compound & case & method & remark & result \\
\hline
(O$_{2}$)_i in low-density a-InGaZnO$_{4}$ (ρ = 4.75 g cm⁻³) & void-adjacent site where it sits as triplet O$_{2}$ in charge state 0, neither O bonded to a metal & HSE06 & a learned potential made the glass; not checked against measurements, and a related check on crystals missed; one site in one model & transition level ε(0/2-) measured down from the CBM 0.28 eV; transition level ε(0/1-) measured down from the CBM 0.43 eV; transition level ε(1-/2-) measured down from the CBM 0.13 eV \\
oxygen vacancy in amorphous indium–gallium–zinc oxide (In:Ga:Zn atomic ratio 2:1:1) & sample #8, 171 atoms & HISS & a learned potential made the glass; not checked against measurements & energy of the conduction band minimum relative to the (+2/0) transition level, between each charge state's most favourable site -0.02 eV \\